First-principles data

LAK on r2SCAN geometries predicts that an O atom (bonded to 3 In and 1 Ga; 2.91 Å from the defect) (the higher in coupling of 2 such) at an O vacancy holding one H (charge +1; as H on metal; the missing O was bonded to 4 In; nearest metals In at 2.2 Å, In at 2.4 Å, In at 2.6 Å, In at 2.7 Å and Ga at 2.9 Å) in amorphous In-Ga oxide (In:Ga = 3:1) (remark: such values missed their lab check; a learned potential made the glass) has a ¹⁷O quadrupole coupling constant (C_Q) of 2.74 MHz.
r2SCAN+rVV10 predicts that the reaction NiH2* → Ni vacancy + NiH2(g) at a top Ni atom (originally bonded to 5 F) on NiF₂ (110) (surface unit cell of 1.20 nm²) (remark: not checked against measurements; another spin state is close in energy) has an E_des(etch product) of 5.10 eV.
HSE06 on r2SCAN geometries predicts that Be_Ga at the As core of the vacancy-type Frank partial in GaAs [F-43m] (Burgers vector b = 1/3⟨111⟩, dislocation line ∥ ⟨110⟩, stacking fault plane (111), most stable core found, defect spacing along the line 16.0 Å) (remark: not checked against measurements) has a most stable charge state at the dislocation core with the Fermi level at mid-gap of -1 e and a most stable charge state in the bulk with the Fermi level at mid-gap of -1 e.
DFT-r2SCAN gives an O atom (neighbours Ga at 1.84 Å (which has 4 O), Ga at 1.84 Å (3 O), Ga at 2.06 Å (6 O); 3.72 Å from the defect) at an O vacancy holding one H (charge 0; as H on metal; the missing O was bonded to 1 In and 2 Ga; nearest metals Ga at 2.0 Å, Ga at 2.3 Å, In at 2.4 Å, In at 2.7 Å and In at 3.5 Å) in a-In-Ga-O (cation ratio In:Ga = 1:1) (remark: a learned potential made the glass; this form is never the stable one in HSE06) a Ns↑ − Ns↓ in the atom's PAW sphere of 0.005 electrons and a p-projected spin density integrated over the atomic PAW sphere of 0.076 electrons.